At the B3LYP-D4/C-PCM with no outer waters level, aqueous [Sn(C10H12N2O8)]²⁻ (roughly trigonal prismatic, singlet, ligand bound by 2 amine N and 4 carboxyl O; ligand, in any protonation state: ethylenediaminetetraacetate) shows a zero-point vibrational energy of 619.5 kJ/mol and a co-ordination number of the tin centre of 6.